First-principles data

When orthorhombic ScZnAl₂ (space group Cmcm) is calculated with DFT (r2SCAN), the R at λ = 450 nm is 54 %, the R at λ = 550 nm is 60 %, the R at λ = 633 nm is 60 % and the R at λ = 650 nm is 60 %.
When tetragonal WPd₆Cu (space group P4/mmm) is calculated with DFT (r2SCAN), the R at λ = 450 nm is 64 %, the R at λ = 550 nm is 67 %, the R at λ = 633 nm is 69 % and the R at λ = 650 nm is 69 %.